DFT results

## AlBe2Os2 (P4/mbm)
r2SCAN meta-GGA results
lowest plasma frequency of any direction: 2.49 eV
highest plasma frequency of any direction: 2.61 eV
plasma frequency along a: 2.49 eV
plasma frequency along b: 2.49 eV
plasma frequency along c: 2.61 eV
root-mean-square Fermi velocity: 2.36 10⁵ m/s

## orthorhombic FeMnP
r2SCAN meta-GGA results
lowest plasma frequency of any direction: 1.33 eV
highest plasma frequency of any direction: 1.76 eV
plasma frequency along a: 1.33 eV
plasma frequency along b: 1.33 eV
plasma frequency along c: 1.76 eV
root-mean-square Fermi velocity: 2.42 10⁵ m/s